alpha-CsPbI3 (Pm-3m)
functional: GW (G0W0@PBE)
calculated smallest valence-to-conduction band gap at the same k-point: 2.065 eV

PbGeSi₂O₈ (P3)
functional: PBE
calculated smallest valence-to-conduction band gap at the same k-point: 1.796 eV

Cd2SSe (P-4m2), -1.5% biaxial strain in the (001) plane
functional: PBEsol
calculated smallest valence-to-conduction band gap at the same k-point: 0.654 eV

Pb₂TiSnO₆ (Pmm2)
functional: PBE
calculated smallest valence-to-conduction band gap at the same k-point: 1.906 eV